Relaxed structures from a DFT study of interstitial V at the 90° Shockley partial in Si (Fd-3m)

They can include metastable forms and reference structures, such as a clean host or a free molecule. Learned potentials proposed many of the starting structures, and made any amorphous part.

The defect in the dipole's cell (Si576V, charge +1, net moment 2 μB), relaxed in r2SCAN:
577
Lattice="18.8433 -18.9121 -0.0004 21.0148 18.9121 -0.0003 0 0 15.3992" pbc="T T T"
Si 16.461 -12.984 0.042
Si 23.083 -12.993 0.045
Si 18.676 -12.2 0.038
Si 25.256 -12.162 0.039
Si 11.931 -9.847 0.029
Si 7.475 -6.655 0.05
Si 9.704 -5.787 0.045
Si 30.752 3.372 0.045
Si 30.727 5.793 0.034
Si 32.957 6.666 0.042
Si 26.255 9.06 0.003
Si 21.785 9.853 -0.002
Si 28.495 9.858 0.031
Si 15.171 12.173 0.028
Si 21.754 12.213 0.035
Si 17.345 13.005 0.033
Si 23.97 12.999 0.046
Si 21.01 -16.151 0.096
Si 16.566 -15.343 0.08
Si 9.694 -3.372 0.067
Si 31.826 -2.829 0.051
Si 5.068 -2.748 0.105
Si 35.37 2.767 0.087
Si 8.647 2.897 0.129
Si 4.343 3.567 0.099
Si 17.245 15.357 0.079
Si 23.872 15.359 0.086
Si 19.424 16.165 0.087
Si 31.573 -0.463 0.213
Si 37.969 -0.387 0.169
Si 2.489 0.404 0.183
Si 35.719 0.413 0.209
Si 4.744 -0.392 0.256
Si 9.091 0.619 0.531
Si 11.359 0.629 1.425
Si 15.738 -0.396 1.695
Si 24.618 0.421 1.747
Si 26.376 -3.636 1.828
Si 13.145 -3.473 1.825
Si 19.887 -3.543 1.836
Si 15.444 -2.741 1.823
Si 22.12 -2.738 1.833
Si 22.372 -0.386 1.78
Si 17.997 0.396 1.762
Si 18.28 2.745 1.821
Si 24.953 2.761 1.843
Si 11.775 2.91 1.786
Si 13.99 3.596 1.806
Si 20.515 3.552 1.837
Si 14.054 5.934 1.845
Si 21.936 -9.855 1.921
Si 15.293 -9.836 1.927
Si 28.517 -9.801 1.873
Si 17.524 -9.054 1.918
Si 24.13 -9.055 1.914
Si 30.75 -6.808 1.897
Si 17.553 -6.692 1.878
Si 24.134 -6.718 1.878
Si 26.336 -5.962 1.867
Si 32.911 -5.959 1.948
Si 13.082 -5.854 1.879
Si 19.784 -5.902 1.873
Si 28.564 -2.924 1.881
Si 28.934 -0.574 1.908
Si 27.251 3.504 1.86
Si 20.628 5.911 1.872
Si 27.334 5.879 1.895
Si 16.258 6.705 1.867
Si 22.86 6.703 1.884
Si 9.685 6.795 1.863
Si 16.282 9.049 1.904
Si 22.897 9.066 1.919
Si 11.905 9.79 1.874
Si 25.129 9.849 1.932
Si 18.477 9.855 1.915
Si 17.699 -16.141 2.013
Si 19.895 -15.351 2.013
Si 13.095 -13.012 1.974
Si 19.785 -12.997 1.969
Si 15.322 -12.206 1.962
Si 21.981 -12.206 1.964
Si 10.814 -9.025 1.955
Si 10.825 -6.62 1.958
Si 6.319 -5.887 1.98
Si 32.831 -3.621 2.003
Si 6.246 -3.514 2.017
Si 34.976 -2.749 2.004
Si 8.466 -2.649 2.027
Si 31.964 2.676 2.009
Si 5.44 2.767 2.035
Si 34.189 3.53 2.002
Si 7.568 3.659 2.041
Si 7.507 5.99 1.971
Si 29.6 6.626 1.951
Si 29.611 9.033 1.954
Si 18.442 12.21 1.953
Si 25.107 12.219 1.965
Si 20.64 13.004 1.964
Si 20.536 15.36 2.005
Si 22.734 16.152 2.017
Si 1.42 -0.399 2.101
Si 34.617 -0.403 2.144
Si 39.03 0.412 2.091
Si 5.81 0.421 2.204
Si 32.32 0.328 2.261
Si 8.089 -0.312 2.39
Si 12.373 -0.304 3.42
Si 14.665 0.406 3.596
Si 12.023 -2.646 3.741
Si 19.064 -0.4 3.699
Si 25.601 -0.407 3.683
Si 21.313 0.412 3.715
Si 27.813 0.394 3.675
Si 14.995 2.749 3.723
Si 17.217 3.54 3.749
Si 10.774 3.758 3.736
Si 18.633 -9.845 3.848
Si 25.219 -9.832 3.844
Si 20.846 -9.054 3.842
Si 27.416 -9.061 3.802
Si 14.167 -9.049 3.848
Si 14.193 -6.668 3.809
Si 20.869 -6.697 3.805
Si 27.411 -6.744 3.791
Si 29.631 -6.076 3.796
Si 16.447 -5.903 3.798
Si 23.08 -5.898 3.8
Si 29.645 -3.776 3.77
Si 16.544 -3.54 3.755
Si 23.171 -3.543 3.766
Si 18.803 -2.752 3.758
Si 25.389 -2.763 3.752
Si 28.364 2.707 3.792
Si 21.597 2.762 3.762
Si 23.856 3.556 3.774
Si 17.323 5.896 3.787
Si 23.966 5.918 3.808
Si 10.78 6.062 3.777
Si 13 6.735 3.777
Si 19.537 6.7 3.801
Si 26.22 6.684 3.825
Si 13.005 9.053 3.801
Si 19.571 9.059 3.835
Si 15.196 9.843 3.828
Si 21.786 9.852 3.848
Si 21.011 -16.153 3.945
Si 16.558 -15.348 3.93
Si 16.456 -12.989 3.892
Si 23.082 -12.995 3.895
Si 18.671 -12.204 3.887
Si 25.254 -12.164 3.89
Si 11.927 -9.849 3.879
Si 7.476 -6.656 3.898
Si 9.705 -5.787 3.895
Si 9.695 -3.372 3.916
Si 31.755 -2.869 3.944
Si 35.361 2.759 3.938
Si 30.724 3.381 3.908
Si 4.343 3.565 3.949
Si 30.713 5.798 3.891
Si 32.948 6.663 3.894
Si 26.254 9.063 3.855
Si 28.495 9.857 3.88
Si 15.165 12.181 3.869
Si 21.755 12.211 3.883
Si 17.341 13.006 3.88
Si 23.97 12.998 3.895
Si 17.234 15.358 3.922
Si 23.873 15.357 3.934
Si 19.415 16.163 3.932
Si 5.069 -2.749 3.953
Si 37.945 -0.393 4.012
Si 2.491 0.403 4.031
Si 8.648 2.896 3.978
Si 4.746 -0.393 4.104
Si 35.682 0.401 4.056
Si 31.256 -0.594 4.255
Si 9.095 0.619 4.38
Si 11.361 0.629 5.274
Si 29.033 -0.614 5.353
Si 15.737 -0.395 5.548
Si 17.997 0.396 5.62
Si 24.597 0.415 5.63
Si 11.776 2.911 5.636
Si 28.519 -9.803 5.723
Si 30.738 -6.798 5.725
Si 17.551 -6.694 5.729
Si 24.154 -6.699 5.727
Si 13.082 -5.853 5.729
Si 19.781 -5.904 5.726
Si 26.359 -5.931 5.709
Si 26.417 -3.593 5.678
Si 13.144 -3.473 5.675
Si 19.884 -3.545 5.69
Si 28.631 -2.905 5.659
Si 15.443 -2.741 5.674
Si 22.116 -2.739 5.69
Si 22.358 -0.387 5.651
Si 18.28 2.745 5.673
Si 24.952 2.758 5.697
Si 27.25 3.513 5.723
Si 13.99 3.595 5.656
Si 20.515 3.552 5.691
Si 14.054 5.933 5.697
Si 20.628 5.911 5.723
Si 16.258 6.706 5.714
Si 22.86 6.703 5.737
Si 9.686 6.794 5.714
Si 16.281 9.051 5.748
Si 11.903 9.8 5.723
Si 13.091 -13.016 5.822
Si 19.787 -12.994 5.817
Si 15.318 -12.209 5.811
Si 21.984 -12.2 5.813
Si 15.291 -9.839 5.777
Si 21.942 -9.847 5.771
Si 17.522 -9.056 5.768
Si 10.814 -9.023 5.806
Si 24.138 -9.042 5.764
Si 10.825 -6.619 5.809
Si 32.911 -5.974 5.799
Si 6.32 -5.887 5.829
Si 27.329 5.885 5.754
Si 7.508 5.989 5.82
Si 29.594 6.633 5.808
Si 29.609 9.037 5.807
Si 22.898 9.065 5.77
Si 25.129 9.849 5.785
Si 18.477 9.855 5.763
Si 18.442 12.209 5.799
Si 25.108 12.219 5.816
Si 20.64 13.003 5.811
Si 20.534 15.359 5.849
Si 17.7 -16.142 5.859
Si 19.896 -15.349 5.861
Si 32.851 -3.641 5.852
Si 6.247 -3.515 5.865
Si 34.984 -2.757 5.858
Si 8.467 -2.65 5.876
Si 1.418 -0.401 5.944
Si 39.025 0.41 5.926
Si 31.956 2.662 5.858
Si 5.442 2.767 5.884
Si 34.181 3.524 5.85
Si 7.569 3.659 5.891
Si 22.733 16.151 5.864
Si 34.604 -0.412 5.997
Si 32.307 0.312 6.132
Si 5.817 0.421 6.051
Si 8.093 -0.312 6.237
Si 12.37 -0.304 7.271
Si 28.038 0.317 7.353
Si 14.662 0.406 7.447
Si 25.741 -0.397 7.49
Si 27.419 -9.053 7.648
Si 27.421 -6.733 7.634
Si 29.638 -6.055 7.633
Si 16.447 -5.902 7.649
Si 23.092 -5.888 7.647
Si 29.647 -3.75 7.601
Si 16.542 -3.539 7.606
Si 23.192 -3.533 7.613
Si 18.801 -2.75 7.611
Si 25.414 -2.74 7.595
Si 12.022 -2.646 7.591
Si 19.063 -0.399 7.559
Si 21.311 0.412 7.581
Si 14.994 2.749 7.574
Si 28.398 2.663 7.618
Si 21.598 2.763 7.616
Si 17.215 3.541 7.599
Si 23.86 3.554 7.628
Si 10.773 3.756 7.587
Si 17.322 5.898 7.636
Si 10.78 6.061 7.627
Si 12.998 6.737 7.627
Si 13.003 9.057 7.648
Si 16.459 -12.986 7.74
Si 23.085 -12.992 7.743
Si 18.674 -12.2 7.736
Si 25.256 -12.16 7.738
Si 11.929 -9.846 7.729
Si 18.637 -9.841 7.697
Si 25.223 -9.827 7.692
Si 14.168 -9.046 7.698
Si 20.851 -9.049 7.691
Si 7.474 -6.654 7.75
Si 14.193 -6.666 7.659
Si 20.878 -6.691 7.653
Si 9.704 -5.787 7.745
Si 30.721 5.802 7.74
Si 23.966 5.916 7.661
Si 19.536 6.701 7.651
Si 26.219 6.686 7.682
Si 32.952 6.668 7.743
Si 19.571 9.058 7.684
Si 26.253 9.064 7.71
Si 15.199 9.835 7.677
Si 21.786 9.851 7.698
Si 28.494 9.86 7.732
Si 15.171 12.168 7.714
Si 21.756 12.211 7.731
Si 17.345 13.001 7.729
Si 23.971 12.997 7.745
Si 21.014 -16.151 7.792
Si 16.563 -15.345 7.776
Si 9.694 -3.371 7.766
Si 31.776 -2.886 7.795
Si 5.07 -2.75 7.801
Si 35.366 2.761 7.782
Si 8.648 2.896 7.828
Si 30.732 3.387 7.753
Si 4.345 3.568 7.797
Si 17.248 15.352 7.771
Si 23.874 15.356 7.782
Si 19.425 16.162 7.781
Si 4.752 -0.393 7.947
Si 37.958 -0.392 7.852
Si 2.502 0.405 7.868
Si 35.699 0.405 7.888
Si 31.334 -0.605 8.158
Si 9.091 0.618 8.231
Si 11.357 0.628 9.126
Si 29.091 -0.616 9.19
Si 15.733 -0.395 9.4
Si 24.691 0.404 9.448
Si 26.433 -3.585 9.522
Si 13.143 -3.473 9.525
Si 19.892 -3.54 9.537
Si 28.649 -2.896 9.504
Si 15.442 -2.741 9.524
Si 22.128 -2.734 9.532
Si 22.419 -0.386 9.486
Si 17.991 0.399 9.471
Si 18.278 2.747 9.524
Si 24.974 2.752 9.543
Si 11.775 2.909 9.486
Si 13.988 3.596 9.507
Si 20.514 3.554 9.542
Si 14.053 5.934 9.546
Si 15.296 -9.833 9.626
Si 21.947 -9.843 9.62
Si 28.52 -9.799 9.569
Si 17.527 -9.051 9.617
Si 24.142 -9.037 9.612
Si 30.74 -6.787 9.564
Si 17.556 -6.689 9.578
Si 24.161 -6.693 9.575
Si 32.923 -5.99 9.646
Si 13.082 -5.853 9.579
Si 19.788 -5.899 9.573
Si 26.366 -5.923 9.553
Si 27.276 3.482 9.553
Si 20.627 5.913 9.574
Si 27.342 5.864 9.596
Si 16.258 6.704 9.565
Si 22.86 6.704 9.588
Si 9.686 6.797 9.563
Si 16.282 9.047 9.598
Si 22.897 9.066 9.621
Si 11.902 9.808 9.569
Si 25.128 9.849 9.638
Si 18.479 9.853 9.612
Si 18.446 12.205 9.647
Si 17.707 -16.137 9.705
Si 19.902 -15.345 9.709
Si 13.1 -13.007 9.671
Si 19.792 -12.99 9.666
Si 15.326 -12.202 9.66
Si 21.988 -12.196 9.662
Si 10.814 -9.022 9.655
Si 10.825 -6.619 9.658
Si 6.318 -5.886 9.68
Si 32.876 -3.661 9.691
Si 6.245 -3.514 9.716
Si 35.004 -2.76 9.706
Si 8.465 -2.649 9.727
Si 31.976 2.673 9.699
Si 5.44 2.768 9.733
Si 34.197 3.535 9.697
Si 7.568 3.66 9.74
Si 7.508 5.991 9.669
Si 29.599 6.634 9.656
Si 29.61 9.038 9.657
Si 25.106 12.22 9.668
Si 20.643 13.002 9.66
Si 20.542 15.356 9.698
Si 22.739 16.152 9.711
Si 1.44 -0.398 9.78
Si 34.671 -0.409 9.841
Si 39.061 0.418 9.753
Si 5.809 0.421 9.902
Si 32.402 0.336 9.973
Si 8.087 -0.312 10.089
Si 12.367 -0.305 11.122
Si 28.082 0.318 11.215
Si 14.658 0.406 11.297
Si 29.682 -3.737 11.442
Si 25.414 -2.739 11.434
Si 12.02 -2.646 11.442
Si 19.077 -0.398 11.397
Si 25.774 -0.4 11.357
Si 21.334 0.409 11.408
Si 14.993 2.749 11.423
Si 17.214 3.543 11.45
Si 10.772 3.757 11.436
Si 18.641 -9.837 11.547
Si 25.225 -9.823 11.541
Si 14.171 -9.044 11.547
Si 20.854 -9.046 11.539
Si 27.423 -9.048 11.496
Si 14.196 -6.664 11.508
Si 20.881 -6.689 11.502
Si 27.425 -6.725 11.479
Si 29.644 -6.046 11.479
Si 16.449 -5.9 11.497
Si 23.095 -5.886 11.495
Si 16.546 -3.538 11.454
Si 23.192 -3.53 11.459
Si 18.806 -2.749 11.457
Si 28.419 2.668 11.474
Si 21.605 2.761 11.461
Si 23.868 3.549 11.469
Si 17.321 5.899 11.488
Si 23.97 5.912 11.507
Si 10.779 6.062 11.476
Si 12.997 6.74 11.476
Si 19.535 6.702 11.501
Si 26.227 6.67 11.525
Si 13.003 9.061 11.493
Si 19.57 9.06 11.536
Si 15.202 9.83 11.529
Si 21.784 9.854 11.549
Si 21.012 -16.15 11.644
Si 16.575 -15.337 11.625
Si 16.468 -12.979 11.589
Si 23.085 -12.991 11.593
Si 18.681 -12.195 11.585
Si 25.257 -12.158 11.588
Si 11.932 -9.843 11.578
Si 7.474 -6.655 11.6
Si 9.704 -5.788 11.595
Si 9.693 -3.372 11.617
Si 31.82 -2.89 11.628
Si 35.384 2.771 11.628
Si 30.751 3.394 11.596
Si 4.344 3.569 11.648
Si 30.728 5.807 11.587
Si 32.959 6.673 11.592
Si 26.256 9.054 11.557
Si 28.494 9.857 11.582
Si 15.178 12.162 11.565
Si 21.754 12.213 11.584
Si 17.352 12.996 11.577
Si 23.969 13 11.596
Si 17.258 15.346 11.62
Si 23.872 15.36 11.634
Si 19.434 16.161 11.628
Si 5.068 -2.748 11.653
Si 38.022 -0.387 11.68
Si 2.488 0.404 11.727
Si 35.8 0.424 11.698
Si 8.646 2.897 11.678
Si 4.743 -0.392 11.803
Si 31.466 -0.597 11.95
Si 9.089 0.619 12.081
Si 29.257 -0.615 12.998
Si 11.356 0.629 12.976
Si 15.737 -0.396 13.244
Si 28.616 -2.919 13.325
Si 22.408 -0.388 13.329
Si 17.997 0.397 13.311
Si 24.673 0.408 13.288
Si 11.774 2.91 13.336
Si 28.519 -9.799 13.418
Si 30.749 -6.787 13.403
Si 17.557 -6.688 13.427
Si 24.155 -6.697 13.425
Si 13.082 -5.853 13.428
Si 19.788 -5.898 13.422
Si 26.362 -5.928 13.399
Si 26.4 -3.589 13.372
Si 13.144 -3.473 13.374
Si 19.892 -3.54 13.385
Si 15.443 -2.741 13.372
Si 22.128 -2.736 13.381
Si 18.28 2.746 13.37
Si 24.97 2.752 13.392
Si 27.274 3.472 13.403
Si 13.988 3.596 13.355
Si 20.516 3.553 13.386
Si 14.053 5.934 13.395
Si 20.628 5.912 13.421
Si 27.344 5.859 13.448
Si 16.257 6.706 13.417
Si 22.861 6.703 13.433
Si 9.686 6.797 13.413
Si 11.903 9.805 13.419
Si 13.111 -12.996 13.52
Si 19.79 -12.991 13.517
Si 15.334 -12.195 13.509
Si 21.987 -12.198 13.512
Si 15.3 -9.828 13.476
Si 21.945 -9.844 13.47
Si 10.815 -9.024 13.505
Si 17.53 -9.049 13.467
Si 24.141 -9.04 13.461
Si 10.825 -6.62 13.508
Si 32.933 -5.99 13.497
Si 6.318 -5.886 13.53
Si 32.877 -3.665 13.54
Si 35.012 -2.761 13.549
Si 32.004 2.687 13.533
Si 34.214 3.551 13.546
Si 7.507 5.991 13.519
Si 29.602 6.629 13.504
Si 29.611 9.034 13.506
Si 16.281 9.05 13.454
Si 22.897 9.066 13.469
Si 25.129 9.849 13.482
Si 18.478 9.855 13.465
Si 18.444 12.209 13.503
Si 25.106 12.219 13.515
Si 20.641 13.005 13.514
Si 17.703 -16.138 13.56
Si 19.899 -15.347 13.561
Si 6.245 -3.514 13.566
Si 8.465 -2.649 13.577
Si 1.423 -0.397 13.649
Si 34.797 -0.397 13.631
Si 39.034 0.414 13.632
Si 5.439 2.768 13.584
Si 7.568 3.66 13.59
Si 20.538 15.361 13.554
Si 22.735 16.154 13.567
Si 32.597 0.379 13.704
Si 5.808 0.421 13.754
Si 8.086 -0.312 13.94
Si 12.371 -0.304 14.97
Si 14.663 0.406 15.144
Si 19.069 -0.399 15.242
Si 25.708 -0.395 15.218
Si 21.32 0.411 15.25
Si 27.977 0.351 15.173
Si 27.419 -9.058 15.347
Si 27.396 -6.736 15.336
Si 16.448 -5.901 15.347
Si 23.089 -5.892 15.346
Si 29.675 -3.848 15.335
Si 16.544 -3.539 15.303
Si 23.186 -3.535 15.311
Si 18.804 -2.75 15.305
Si 25.406 -2.744 15.3
Si 12.022 -2.646 15.291
V 29.485 -1.509 15.293
Si 14.995 2.749 15.272
Si 28.407 2.677 15.346
Si 21.6 2.761 15.308
Si 17.216 3.541 15.298
Si 23.861 3.553 15.315
Si 10.773 3.758 15.286
Si 17.322 5.897 15.337
Si 10.779 6.063 15.326
Si 12.998 6.738 15.324
Si 19.537 6.701 15.35
Si 13.004 9.058 15.345
Si 18.637 -9.841 15.397
Si 25.22 -9.828 15.392
Si 20.851 -9.05 15.39
Si 14.17 -9.046 15.397
Si 14.195 -6.666 15.358
Si 20.875 -6.692 15.352
Si 29.643 -6.137 15.35
Si 23.968 5.915 15.354
Si 26.223 6.68 15.369
Si 19.571 9.059 15.386
Si 15.199 9.838 15.384
